DFT results

Mn at the coincidence interface of Rh(111) with two sheets of graphene, one solute atom per 0.81 nm², matched at 13:16 surface cells, rotated by 13.9°, graphene strained by -1.6% and -1.6%
functional: r2SCAN+rVV10
remark: not checked against measurements; an idealized interface, with no sites tried inside the graphene; the host has moments that may be an artifact
free-surface segregation energy from a substitutional site in bulk Rh (negative if bound) (solute on the graphene fracture surface): 3.94 eV